crystal; case; method; remark; log10 of the rate constant of the reaction from the adsorbed state in s⁻¹ (250 °C)
non-crystalline Si3N4 with 4.3 surface NH2 and 4.3 surface NH per square nanometer; "reaction Mo(CO)6 → Mo(CO)5* + CO at a full inhibitor layer of hexafluoroacetylacetone (enol) (bound by Hhfac + NH2* → C5HO2F6* + NH3; 1.7 per nm²), less one molecule per cell,, lateral cell area 1.16 nm², under 10 Pa of gas"; transition-state theory on optB88-vdW//r²SCAN+rVV10; "not checked against measurements; its edge-sharing tetrahedra may be unusually reactive; one patch of a glass that a learned potential made; the slab has a lower form; with estimated vibrations"; -3.0
a-HfO2 with a surface OH coverage of 6.7 per nm²; reaction AlMe3 → AlMe2* + Me* (AlMe3 = trimethylaluminium), lateral cell area 1.19 nm², under 10 Pa of gas; transition-state theory on HSE06-D3(BJ)//r²SCAN+rVV10; "r2SCAN+rVV10 missed its lab check on sticking probabilities; one patch of a glass that a learned potential made; with estimated vibrations"; 6.0